First-principles data

Within GGA-PBE, Na3OCl (Pm-3m) (+2% biaxial strain in the (001) plane) is found to have a total energy per atom referenced to zero strain of 3.378 meV atom⁻¹ and an average in-plane stress (σxx + σyy)/2 (tensile > 0) of 1.365 GPa.